compound  system  functional  remark  log10 of the equilibrium fractional coverage by the intact molecule, ignoring reactions (250 °C)
amorphous SiO2 with 4.1 OH per nm²  bis(ethylbenzene)molybdenum adsorbed on a full inhibitor layer of bis(dimethylamino)dimethylsilane (bound by SiMe2(NMe2)2 + H* → SiC4H12N* + C2H7N; 2.1 per nm²), less one molecule per cell,, 1.45 nm² cell, gas at 10 Pa  transition-state theory on ωB97M-V//r2SCAN+rVV10  not checked against measurements; one patch of a glass that a learned potential made; the reference layer relaxed to a lower form; the slab has a lower form; with estimated vibrations  -5.3